Calculations on a free-standing (110) film of 8 cation layers cut from polar orthorhombic (Pca21) ZrO2 (polar axis c, with 1 × (O replaced by 2 F) on each face per 37 Å² cell) with r2SCAN+rVV10 (remark: not checked against measurements) yield a spacing between cation layers 1 and 2 (counted from the surface, mean of both faces) of 1.497 Å, a spacing between cation layers 2 and 3 (counted from the surface, mean of both faces) of 2.112 Å, a spacing between cation layers 3 and 4 (counted from the surface, mean of both faces) of 1.583 Å and a spacing between cation layers 4 and 5 (counted from the surface, mean of both faces) of 2.067 Å.
With r2SCAN+rVV10, we obtain for a free-standing (112) film of 6 cation layers cut from tetragonal (P42/nmc) HfO2 (indexed on a 3.6 × 3.6 × 5.2 Å cell, bare, held to its symmetry) (remark: not checked against measurements; keeps its phase only while its symmetry is held) a spacing between cation layers 1 and 2 (counted from the surface, mean of both faces) of 1.360 Å, a spacing between cation layers 2 and 3 (counted from the surface, mean of both faces) of 2.093 Å and a spacing between cation layers 3 and 4 (counted from the surface, mean of both faces) of 1.579 Å.
With r2SCAN+rVV10, we obtain for a free-standing (-101) film of 8 cation layers cut from monoclinic (P21/c) Hf0.5Zr0.5O2 (Hf and Zr in alternate planes, 2×1 cell, bare) (remark: not checked against measurements) a spacing between cation layers 1 and 2 (counted from the surface, mean of both faces) of 1.732 Å, a spacing between cation layers 2 and 3 (counted from the surface, mean of both faces) of 1.861 Å, a spacing between cation layers 3 and 4 (counted from the surface, mean of both faces) of 2.010 Å and a spacing between cation layers 4 and 5 (counted from the surface, mean of both faces) of 1.903 Å.